Computed values

transition-state theory on optB88-vdW//r2SCAN+rVV10 predicts that the reaction Ru(EtCp)2 → C14H17Ru* + H* (by C-H scission, on the surface's metal atoms; Ru(EtCp)2 = bis(ethylcyclopentadienyl)ruthenium) at a full inhibitor layer of trimethoxy(propyl)silane (bound by Si(nPr)(OMe)3 → SiC5H13O2* + CH3O*; 1.7 per nm²) on bare TiN(100) (1.78 nm² cell, gas at 10 Pa) (remark: not checked against measurements; from a constrained structure, not a true saddle; its electronic state is in doubt; other bonds change too; with estimated vibrations) has an Arrhenius activation energy Ea with the adsorbed state as initial state, T = 250 °C of 2.12 eV and a log10 of the first-order rate constant for reaction of the adsorbed species, in s⁻¹, at 250 °C of -6.9.
transition-state theory on r2SCAN+rVV10 gives the reaction O-H* + APTES → O-Si(OEt)2(C3H8N)* + EtOH (APTES = (3-aminopropyl)triethoxysilane) on a-Al₂O₃ with a surface OH coverage of 7.2 per nm² (1.11 nm² cell, gas at 10 Pa) (remark: this method missed its lab check on sticking probabilities; crowded by its periodic images; one patch of a glass that a learned potential made; the slab has a lower form) an Arrhenius activation energy Ea with the adsorbed state as initial state, T = 250 °C of 1.15 eV, a log10 of the frequency factor for reaction of the adsorbed molecule in s⁻¹ at 250 °C of 11.9, a log10 of the first-order rate constant for reaction of the adsorbed species, in s⁻¹, at 250 °C of 0.8, a base-10 logarithm of the reverse rate coefficient in s⁻¹ at 250 °C of -3.3 and a log10 of the reactive sticking coefficient at 250 °C of -0.1.
transition-state theory on r2SCAN+rVV10 gives the reaction O-H* + Ru(cymene)(chd) → O-Ru(cymene)(chd·H)* (Ru(cymene)(chd) = (1,3-cyclohexadiene)(p-cymene)ruthenium) on a-HfO₂ with a surface OH coverage of 6.7 per nm² (1.19 nm² cell, gas at 10 Pa) (remark: this method missed its lab check on sticking probabilities; a lower path may exist; one patch of a glass that a learned potential made) an Arrhenius activation energy Ea with the adsorbed state as initial state, T = 250 °C of 1.01 eV, a log10 of the frequency factor for reaction of the adsorbed molecule in s⁻¹ at 250 °C of 11.9, a log10 of the first-order rate constant for reaction of the adsorbed species, in s⁻¹, at 250 °C of 2.2, a base-10 logarithm of the reverse rate coefficient in s⁻¹ at 250 °C of 7.5 and a log10 of the forward turnover frequency in s⁻¹ at 250 °C, neglecting the reverse reaction of 0.6.
transition-state theory on optB88-vdW//r2SCAN+rVV10 gives the reaction O-H* + acetone → O-(acetone·H)* on a-SiO₂ with a surface OH coverage of 4.1 per nm² (1.45 nm² cell, gas at 10 Pa) (remark: r2SCAN+rVV10 missed its lab check on sticking probabilities; one patch of a glass that a learned potential made; the slab has a lower form) an Arrhenius activation energy Ea with the adsorbed state as initial state, T = 250 °C of 1.37 eV, a log10 of the first-order rate constant for reaction of the adsorbed species, in s⁻¹, at 250 °C of -1.4, a base-10 logarithm of the reverse rate coefficient in s⁻¹ at 250 °C of 7.4 and a log10 of the forward turnover frequency in s⁻¹ at 250 °C, neglecting the reverse reaction of -3.0.
transition-state theory on optB88-vdW//r2SCAN+rVV10 gives the reaction benzaldehyde → C7H5O* + H* (by C-H scission) on bare tungsten(110) (1.13 nm² cell, gas at 10 Pa) (remark: r2SCAN+rVV10 missed its lab check on sticking probabilities; a lower path may exist) an Arrhenius activation energy Ea with the adsorbed state as initial state, T = 250 °C of 0.54 eV, a log10 of the first-order rate constant for reaction of the adsorbed species, in s⁻¹, at 250 °C of 8.1, a base-10 logarithm of the reverse rate coefficient in s⁻¹ at 250 °C of 4.0 and a log10 of the reactive sticking coefficient at 250 °C of 0.0.
transition-state theory on ωB97M-V//r2SCAN+rVV10 gives the reaction APTES → SiC9H23NO3* (in which the surface's N-Si bond parts; APTES = (3-aminopropyl)triethoxysilane) on a-Si₃N₄ with an areal density of 4.3 per nm² for NH₂ and 4.3 per nm² for NH (1.16 nm² cell, gas at 10 Pa) (remark: r2SCAN+rVV10 missed its lab check on sticking probabilities; crowded by its periodic images; its edge-sharing tetrahedra may be unusually reactive; one patch of a glass that a learned potential made; the slab has a lower form; with estimated vibrations) an Arrhenius activation energy Ea with the adsorbed state as initial state, T = 250 °C of 1.52 eV, a log10 of the first-order rate constant for reaction of the adsorbed species, in s⁻¹, at 250 °C of -0.2 and a log10 of the forward turnover frequency in s⁻¹ at 250 °C, neglecting the reverse reaction of -4.1.
transition-state theory on rev-vdW-DF2//r2SCAN+rVV10 gives the reaction MoCl5 → MoCl4* + Cl* at a full inhibitor layer of acetic acid (bound by AcOH → C2H3O2* + ½ H2; 7.6 per nm²) on bare Ru(0001) (1.57 nm² cell, gas at 10 Pa) (remark: not checked against measurements; each molecule is taken to wait as the bound ion; the adsorbed precursor is ionized, so this holds only at about one per cell; the inhibitors move aside, over an unknown barrier; with estimated vibrations) an Arrhenius activation energy Ea with the adsorbed state as initial state, T = 400 °C of 2.35 eV, a log10 of the first-order rate constant for reaction of the adsorbed species, in s⁻¹, at 400 °C of -6.1 and a log10 of the forward turnover frequency in s⁻¹ at 400 °C, neglecting the reverse reaction of -9.8.
transition-state theory on r2SCAN+rVV10 predicts that the reaction pyridine → C5H4N* + H* (by C-H scission) on bare Cu(111) (0.88 nm² cell, gas at 10 Pa) (remark: this method missed its lab check on sticking probabilities) has an Arrhenius activation energy Ea with the adsorbed state as initial state, T = 250 °C of 0.90 eV, a log10 of the frequency factor for reaction of the adsorbed molecule in s⁻¹ at 250 °C of 12.6, a log10 of the first-order rate constant for reaction of the adsorbed species, in s⁻¹, at 250 °C of 3.9, a base-10 logarithm of the reverse rate coefficient in s⁻¹ at 250 °C of 5.2 and a log10 of the reactive sticking coefficient at 250 °C of -4.2.